Calculated properties

## non-crystalline Ga2O3, O atom (neighbours Ga at 1.86 Å (which has 4 O), Ga at 1.92 Å (5 O), Ga at 1.98 Å (6 O)), non-defective cell, melt-quench realization 8, spectrum broadened by 1 eV, photon energies calibrated using the experimental ZnO peak
LAK with a full core hole on r2SCAN geometries results
remark: such values missed their lab check; a learned potential made the glass
O K-edge absorption threshold (taken at a cross-section of 0.25 Mb): 532.28 eV
spectral centroid Ec of the oxygen K-edge absorption in the range 528 to 548 eV: 539.02 eV
1st peak energy in O K-XANES (of 2 peaks): 534.1 eV
energy of the 2nd of 2 maxima in the oxygen K-edge X-ray absorption spectrum: 540.2 eV

## 4H-SiC (space group P63mc), Al on C's site, on the hexagonal site of C, net spin 1 μB at charge 0 and 0 μB at charge -1, in a metastable form at charge -1
HSE06 results
remark: the same atoms are lower as another defect
ΔQ in the one-dimensional configuration coordinate diagram (0/-1): 0.79 amu^½ Å
max. atomic displacement, 0/-1: 0.07 Å

## amorphous In-Ga-Zn oxide (In:Ga:Zn = 2:1:3), O atom (bonded to 3 In and 1 Ga; 3.00 Å from the defect) at an O vacancy holding one H (charge -1; as H on metal; the missing O was bonded to 1 Ga and 3 Zn; nearest metals Ga at 1.8 Å, Zn at 1.9 Å, Zn at 2.5 Å, Zn at 2.9 Å and Zn at 3.3 Å)
r2SCAN results
remark: not checked against measurements; a learned potential made the glass; it may ionize in a larger cell; metals trap two of the electrons, and in HSE06 such forms are almost never as stable as charge +1; without the cell's charged background, about 0.2 eV higher per unit of positive charge; with the core hole its sign may differ
initial-state chemical shift of the O 1s binding energy from its mean in the defect-free film: 0.17 eV
ΔEB(O 1s, initial state) with respect to the same site in the defect-free cell: 0.03 eV

## saddle point for the gas-phase TaH(CH3)3Cl + SiH4 → TaH2(CH3)3 + SiH3Cl ligand-exchange reaction, S = 0 pathway
ωB97X-D3(BJ) results
length of the forming Si–Cl bond: 2.22 Å
Mayer bond order of the forming Si-Cl bond: 0.77

## O2_ad → 2 O_ad on Rh(211) with a preadsorbed Cl layer of 5.6 atoms nm⁻², 1.07 nm² of surface per periodic cell
rev-vdW-DF2 results
remark: the saddle is mainly another motion than the bond's breaking
oxygen–oxygen distance in the transition structure (bond being broken): 1.38 Å
TS imaginary mode frequency with a frozen slab (absolute value): 74 cm⁻¹
net Bader charge on the adsorbate in the activated complex: -0.66 e
ZPE correction to the forward barrier: -0.01 eV

## SiO2 (amorphous, dried, strained and exposed Si, free OH: 1.4/nm²), Zr atom (bonded to 4 N, and to O of the surface) of intact adsorbed Zr(NMe2)4, areal coverage of 0.69 per square nanometer
r2SCAN ΔSCF on r2SCAN+rVV10 geometries results
remark: not checked against measurements; one small patch, and a learned potential made the glass; the surface is metastable, as it has a lower form; less sure for a transition metal in a compound
Zr 3d5/2 XPS binding-energy shift relative to Zr bonded to 4 N in gas-phase tetrakis(dimethylamino)zirconium: 1.96 eV
initial-state part of the Zr 3d5/2 shift (relative to Zr bonded to 4 N in gaseous Zr(NMe2)4): 2.56 eV
final-state (screening) part of the Zr 3d5/2 shift (relative to Zr bonded to 4 N in gaseous Zr(NMe2)4): -0.60 eV

## alpha-Al2O3 (space group R-3c), Au incorporated on the Al sublattice, charge 0, spin 1, about C3 symmetry, nucleus: O with 3 Al at 1.82 to 1.95 Å and 1 Au at 2.06 Å, 2.06 Å from the atom with the most spin, mean of 3 alike
DD-PBE0 on HSE06 geometries results
¹⁷O isotropic hyperfine coupling constant: -35.4 MHz
uniaxial hyperfine constant b of the oxygen-17 nucleus (A∥ = a + 2b): -14.5 MHz
¹⁷O quadrupole coupling constant: -3.72 MHz
∫(ρ↑ − ρ↓) dV over the atom's Voronoi cell: 0.155 electrons

## cubic O3Y2 (space group Ia-3), Si incorporated on the Y sublattice, charge 0, spin 1/2, on the Y site with 6 O at a mean 2.28 Å, about C1 symmetry, nucleus: Y with 6 O at 2.22 to 2.75 Å, 3.9 Å from the atom with the most spin
DD-PBE0 on HSE06 geometries results
remark: this charge is never the stable one
∫(ρ↑ − ρ↓) dV over the atom's Voronoi cell: 0.216 electrons

## Al3Ti (space group I4/mmm), Os solute, element-rich limits at μi = μi(pure element) or where a vacancy formation energy reaches zero, other compounds neglected
PBEsol on r2SCAN geometries results
remark: the same calculation in r2SCAN missed its lab check; this route is in doubt
activation energy for Al-vacancy-mediated diffusion at equilibrium under Ti-rich conditions, referenced to the most stable site: 2.91 eV
equilibrium Ea for Al-vacancy-assisted diffusion from the ground-state site, Al-rich: 4.99 eV

## interstitial Ga near the interface of amorphous Al2O3 on amorphous InGaZn4O7, 1.0 Å into the amorphous InGaZn4O7 from interface 1, bonded to 5 O at charge +3, bonded to 3 O + 1 Zn at charge +1
TASK results
remark: one site in one model; includes a wider rearrangement of the stack; the defect moves or rebonds away from this site; the same calculation in HSE06 missed its lab check
effective U for charge state +2: -1.72 eV

## the gas-phase protolysis HfF4 + HBr → HfBrF3 + HF
r2SCAN-D4//ωB97X-D3(BJ) results
remark: the same calculation in ωB97M-V missed its lab check on transition metals' reaction enthalpies
enthalpy of reaction at 298 K: 26.5 kJ/mol

## near-interfacial H_i defect in the a-HfO2/single-layer MoS2 heterostructure, 0.4 Å inside 1L MoS2 from interface #2, 1 O neighbours at charge +1, 1 S neighbours at charge -1
HISS results
remark: one site in one model; one charge is only metastable; the same calculation in HSE06 missed its lab check
+1/0 transition energy above the valence-band top of single-layer MoS2: 4.45 eV
+1/-1 transition energy above the valence-band top of single-layer MoS2: 3.14 eV

## m-HfO2, W–H defect pair (W_Hf–H_i), charge -1, spin 1, about C1 symmetry, nucleus: O with 1 W at 2.01 Å and 2 Hf at 2.01 to 2.08 Å, 2.01 Å from the atom with the most spin
HSE06 results
¹⁷O HFC principal value Aii (lowest in magnitude): -2.38 MHz
intermediate-magnitude principal value of the ¹⁷O hyperfine tensor: -4.62 MHz
largest-magnitude principal value of the ¹⁷O hyperfine tensor: 5.10 MHz
core-polarization contribution to the ¹⁷O isotropic hyperfine coupling constant: 2.69 MHz

## ordered Hf0.5Zr0.5O2 (space group Cmmm), Sr incorporated on the Zr sublattice
HSE06 results
remark: the host's gap may be too narrow
E(1+/2-) - E_VBM: 0.69 eV
E_CBM - E(1+/2-): 4.67 eV

## thermal ALD of Co on Co(0001) using Co(CO)3(NO) and HCHO, doses: 10 Pa for 2 s then 100 Pa for 10 s, with 5 s purges
a mean-field microkinetic model on rev-vdW-DF2 (worse than guessing on published processes) results
remark: this model missed its lab check; may miss an oxide, with no Hubbard U; the model has no sink for the precursor's carbon, so any that stays limits growth; saturation is unsure, as dense layers rebuild the surface; unlimited, CVD-like growth from an endless supply of gas, with solid C favoured
net Co growth per cycle at 400 °C: 1200 atoms/nm²

## LiF (100), ligand transfer F* + AlH(CH3)2 → H* + AlF(CH3)2, which hands H to a top Li atom (originally bonded to 5 F), simulation cell with a 1.18 nm² cross-section parallel to the surface
rev-vdW-DF2//r2SCAN+rVV10 results
remark: r2SCAN+rVV10 missed its lab check on barriers; no saddle was found; the ligand ends on another atom
ΔE‡ relative to the adsorbed state: 1.77 eV

## Si-Si bond cleavage in SiH(SiH3)2-SiH3 (a cluster model of silicon) by OH⁻ in aqueous solution, 1 additional explicit water molecule(s), etchant 1 mol/L, associative pathway
DLPNO-CCSD(T)/CBS//B3LYP-D4 plus ωB97M-V/SMD solvation results
remark: this method missed its lab check; the change with temperature is unreliable; with so few waters the barrier may be far off
log10 of the Eyring rate constant per bond (s⁻¹) at 80 °C and 1 M etchant: 5.7

## GaAl3P4 (space group P-43m), interstitial Pd, an ordered alloy
r2SCAN with HSE06 band edges results
remark: a lower state may be missing; less sure for a partly filled d or f shell; a charge may not be stable
E(2+/1+) - E_VBM: 0.09 eV
E_CBM - E(2+/1+): 2.22 eV
E(1+/0) - E_VBM: 0.11 eV
donor ionization energy (1+/0): 2.19 eV

## wurtzite GaN (space group P63mc), Li–Sc defect pair (Li_Ga–Sc_Ga), charge 0, spin 1, about Cs symmetry, nucleus: Ga with 4 N at 1.89 to 1.97 Å, 3.29 Å from the atom with the most spin, mean of 2 alike
r2SCAN on HSE06 geometries results
nuclear quadrupole coupling constant (NQCC) of gallium-69: -13.6 MHz
∫(ρ↑ − ρ↓) dV over the atom's Voronoi cell: -0.001 electrons

## amorphous 1:3:6 indium-gallium-zinc oxide, O atom (of a hydroxyl; neighbours Ga at 1.88 Å (which has 4 O), Zn at 2.03 Å (4 O); H at 0.985 Å; 0.99 Å from the defect) at interstitial H (charge -1; as a hydroxyl; nearest metals Zn at 2.2 Å, Zn at 2.4 Å, Ga at 2.4 Å, Zn at 2.7 Å and Zn at 2.8 Å)
r2SCAN ΔSCF results
remark: a learned potential made the glass; metals trap two of the electrons, and in HSE06 such forms are almost never as stable as charge +1; includes a lasting rearrangement of the glass; without the cell's charged background, about 0.2 eV higher per unit of positive charge
ΔEB(O 1s) with respect to the pristine-film O average: 1.69 eV

## amorphous In-Ga-O with In:Ga = 1:1, O atom (neighbours Ga at 1.98 Å (which has 5 O), In at 2.03 Å (4 O), In at 2.16 Å (5 O); 2.78 Å from the defect) at an O vacancy (charge +2; the missing O was bonded to 1 In and 2 Ga; nearest metals In at 2.4 Å, Ga at 2.9 Å, In at 3.3 Å, Ga at 3.4 Å and Ga at 3.5 Å)
HSE06 on r2SCAN geometries results
remark: such values missed their lab check; a learned potential made the glass; includes a lasting rearrangement of the glass
oxygen-17 quadrupolar coupling C_Q: 6.13 MHz
EFG tensor asymmetry: 0.56

## Si(100)-(2×1), with one Cl on each dimer atom, P atom (in C4H11O3P; bonded to 3 O and C) of reacted BuPO3H2 (bonded to the surface, from which Cl came loose), coverage 0.42 per nm²
PBEsol ΔSCF on r2SCAN+rVV10 geometries results
remark: its lab check passed, but had no case like this; other products may be lower
P 2p3/2 core-level binding energy (CLBE, from the surface's pre-adsorption vacuum level, aligned to one measured peak): 139.79 eV

## the aqueous cleavage of the In-As bond of In(OH)2(H2O)-AsH2 (a cluster model of InAs) by water, 3 further explicit waters, in pure water, hydrolysis
r2SCAN-D4/SMD//B3LYP-D4 results
remark: this method missed its lab check; includes the metal's uptake of water; the metal may hold too few waters
G(reactant complex) − G(separated reactants) at 25 °C: -17.9 kJ/mol
ΔG_TS2 relative to the free reactants (In-As breaking, T = 25 °C): 37.9 kJ/mol
Gibbs free energy change from the separated reactants to the product complex at 25 °C: 33.2 kJ/mol

## ring-closed C(CH2CH3)CH2CH2CH2CH adsorbed on the aluminum-terminated (10-11) face of Ni2Al3
RPBE//rev-vdW-DF2 results
remark: the same calculation in rev-vdW-DF2 missed its lab check
energy of adsorption (negative = exothermic): -0.39 eV
formation energy referenced to gas-phase CH4 and H2: 6.41 eV

## rock-salt MgO with 1 Nb for Mg and 3 Li for Mg in 16 formula units, lowest arrangement found, stress-free, space group Fmm2, pseudocubic axes a ≤ b ≤ c
LDA results
remark: not checked against measurements; includes local shifts around the defects
average polar displacement of Mg along a: 0.000 Å
mean Mg polar displacement ⟨ub⟩: 0.006 Å
average polar displacement of Mg along c: 0.006 Å
ionic polarisation using formal charges: 1.2 μC/cm2

## h-BN (space group P63/mmc), C on N's site next to Mg on B's site, at the measured lattice, charge +1, spin 1/2, about Cs symmetry, nucleus: B with 3 N at 1.44 Å, 1.44 Å from the atom with the most spin, mean of 2 alike
HSE06 results
remark: in a test radical the isotropic part was over 25% off the all-electron value
¹¹B Fermi contact term A_iso: -7.98 MHz
¹¹B anisotropic hyperfine constant b (A∥ = a + 2b): 4.48 MHz

## B-Nb2O5 (space group C2/c), F on O's site, on the 8f site with 2 Nb neighbours at a mean 1.94 Å
HSE06 results
remark: the host's gap is unsure; this method missed its lab check
donor ionization energy (1+/0): 0.30 eV

## the aqueous cleavage of the B-O bond of B(OH)2-OSi(OH)3 (a cluster model of borosilicate glass) by water, no further explicit waters, etchant at 1 mol/L, direct path with no adduct
ωB97M-V/SMD//B3LYP-D4 results
remark: this method missed its lab check; the change with temperature is unreliable
Gibbs free energy of activation ΔG‡ at 80 °C for the greatest climb from the reactants or any previously reached minimum: 146.3 kJ/mol
log10 k (Eyring, per bond, k in s⁻¹, 80 °C, pure water): -8.8
Gibbs free energy of activation ΔG‡ at 160 °C for the greatest climb from the reactants or any previously reached minimum: 154.9 kJ/mol
log10 k (Eyring, per bond, k in s⁻¹, 160 °C, pure water): -5.7

## shorted capacitor of polar (Pca21) Hf0.5Zr0.5O2 (001) on Ti-ended TiN(111) and under Ta(110), 8 cation planes thick, ordered alloy, rock-salt TiN and bcc Ta strained to fit the film, abrupt single-domain model, polarization counted from cubic fluorite
PBEsol on r2SCAN+rVV10 geometries results
remark: not checked against measurements; such voltages were far off in lab checks, mostly with the wrong sign
internal bias voltage at zero displacement field (top minus bottom electron barrier height): 0.59 V

## diamond-cubic Ge (space group Fd-3m), Bi–C defect pair (Bi_Ge–C_Ge), at the measured lattice, charge 0, spin 1/2, about C3v symmetry, nucleus: Ge with 4 Ge at 2.45 to 2.46 Å, 5.88 Å from the atom with the most spin, mean of 3 alike
r2SCAN on HSE06 geometries results
remark: the isotropic part lacks core polarization
⁷³Ge Fermi contact hyperfine interaction: -8.65 MHz
b(⁷³Ge) (hyperfine tensor with A∥ = a + 2b): -0.42 MHz

## reaction SiI2N(C(CH3)(NCH(CH3)2))(CH(CH3)2)* → iPr-amd* + SiI2* on Ni/Si-terminated NiSi(010) (axes b < a < c), iPr-amd: N,N'-diisopropylacetamidinate
rev-vdW-DF2 results
d(N–Si) at the transition state for the bond being cleaved: 2.28 Å
TS imaginary mode frequency with a frozen slab (absolute value): 93 cm⁻¹
net Bader charge on the adsorbate in the activated complex: -0.63 e
ZPE correction to the forward barrier: 0.00 eV

## gaseous B(OEt)3, name: triethoxyborane (TEB)
binary-encounter-Bethe (BEB) theory on G0W0 levels//ωB97X-D3(BJ) results
remark: not checked against measurements
Maxwellian electron-impact ionization rate coefficient at Te = 2 eV: 3.2e-16 m³/s
Maxwellian electron-impact ionization rate coefficient at Te = 3 eV: 3.3e-15 m³/s
Maxwellian electron-impact ionization rate coefficient at Te = 5 eV: 2.5e-14 m³/s
Maxwellian electron-impact ionization rate coefficient at Te = 10 eV: 1.5e-13 m³/s